First-principles data

The recoil ejection of SiF from the surface of Si(100)-(2×1):H surface (one H per dimer atom) after substitution of F for H at 6.8 sites/nm² (single trajectory, recoil energy 8.461 eV, whole SiF group kicked along the outward surface normal, 3 Si–Si bonds to the surface, group's Si atom 1.51 Å below the topmost atom, 1.18 nm² cell, 0 K) was studied in r2SCAN molecular dynamics, where its maximum displacement magnitude among slab atoms when the SiF has just cleared the surface equals 1.33 Å.